At the RPBE level, an adsorbed zirconium atom on the Al/Zr-terminated (10-11) facet of Zr4Al3 in the P6/mmm structure (top atoms shifted to the lowest form found in the cut's own cell) (remark: not checked against measurements; its lowest form is Zr on Al's site plus Al adatom; uses lower magnetic states in which it wasn't relaxed) shows an effective formation energy E_f,eff at T = 300 °C, referenced to the stoichiometric bulk of 0.94 eV.

According to PBEsol ΔSCF on HSE06 geometries, a Si atom (bonded to 3 O at 1.66 to 1.76 Å and 2 C at 2.02 to 2.12 Å; bonded to the added C; 1.2 Å into the amorphous SiO2 from the interface at the C face (000-1) of 4H-SiC) at interstitial C (charge 0; 0.4 Å into the amorphous SiO2 from the interface at the C face (000-1) of 4H-SiC) in a stack of SiO2/4H-SiC (polar faces, model 3) (remark: atoms' shifts narrowly missed their lab check; one small model of the interface; a lower structure may be missing; the frozen core made Si's shifts 12% too large in test molecules; includes this model's interface dipole; not converged with the cell's size) has a Si 2p core-level shift relative to the mean binding energy inside defect-free 4H-SiC of 1.55 eV and an initial-state contribution to the Si 2p core-level shift relative to the mean line position inside defect-free 4H-SiC of 0.95 eV.